{"formula": "Mn occupying a Ni site at the coincidence-site-lattice Σ5 (210)[001] symmetric tilt boundary in fluorite NiSi₂", "case": "Γ = 1/1.30 atoms/nm²", "xc": "PBEsol", "remark": "not checked against measurements", "min E_seg vs. substitutional solute in bulk NiSi₂ (E_seg < 0: segregation favored) [eV]": 0.11}